Calculated properties

[DFT (PBEsol)] Q³ α-cristobalite SiO₂(101) surface (4.9 SiOH nm⁻²), band of the bend of OH bonded to Si (mixed with the Si-O stretch of OH bonded to Si; motion of the slab's own bonds; the higher in wavenumber of 2 such; one mode per cell) at the reacting site after the step Hf-O-H* + TiCl4 → Hf-O-TiCl3* + HCl (earlier: HfCl4 binds at O-H and loses Cl as HCl, then H2O replaces the grafted group's Cl with OH, releasing HCl (three times)), cell area 1.6 nm² (remark: not checked against measurements; the product may have lower forms; rough, from few k-points): infrared intensity (per cell, summed over both in-plane directions) = 45 km/mol